First-principles data

According to r2SCAN, NpSiH (Cmcm) has a volume-specific absorption cross-section σ_abs/V of a small sphere in H₂O (400–700 nm) of 13 μm²/μm³ and a volume-specific absorption cross-section σ_abs/V of a small sphere in H₂O (700–1350 nm) of 5.8 μm²/μm³.
According to r2SCAN, ZrPt5 (Cmmm) has a volume-specific absorption cross-section σ_abs/V of a small sphere in H₂O (400–700 nm) of 11 μm²/μm³ and a volume-specific absorption cross-section σ_abs/V of a small sphere in H₂O (700–1350 nm) of 4.9 μm²/μm³.
According to r2SCAN, Ta6CrGa2 (P-62m) has a volume-specific absorption cross-section σ_abs/V of a small sphere in H₂O (400–700 nm) of 12 μm²/μm³ and a volume-specific absorption cross-section σ_abs/V of a small sphere in H₂O (700–1350 nm) of 4.2 μm²/μm³.
According to r2SCAN, SrAu5In (I-4m2) has a volume-specific absorption cross-section σ_abs/V of a small sphere in H₂O (400–700 nm) of 23 μm²/μm³ and a volume-specific absorption cross-section σ_abs/V of a small sphere in H₂O (700–1350 nm) of 4.3 μm²/μm³.
At the r2SCAN level, LaYSbO2 (I4mm) shows a volume-specific absorption cross-section σ_abs/V of a small sphere in H₂O (400–700 nm) of 13 μm²/μm³ and a volume-specific absorption cross-section σ_abs/V of a small sphere in H₂O (700–1350 nm) of 20 μm²/μm³.
According to r2SCAN, Ca3Ir4Sn4 (I-43m) has a volume-specific absorption cross-section σ_abs/V of a small sphere in H₂O (400–700 nm) of 15 μm²/μm³ and a volume-specific absorption cross-section σ_abs/V of a small sphere in H₂O (700–1350 nm) of 7.7 μm²/μm³.
According to r2SCAN, SrNi5Zn7 (Imm2) has a volume-specific absorption cross-section σ_abs/V of a small sphere in H₂O (400–700 nm) of 17 μm²/μm³ and a volume-specific absorption cross-section σ_abs/V of a small sphere in H₂O (700–1350 nm) of 4.6 μm²/μm³.
At the r2SCAN level, Y5NbRu6 (Immm) shows a volume-specific absorption cross-section σ_abs/V of a small sphere in H₂O (400–700 nm) of 14 μm²/μm³ and a volume-specific absorption cross-section σ_abs/V of a small sphere in H₂O (700–1350 nm) of 7.4 μm²/μm³.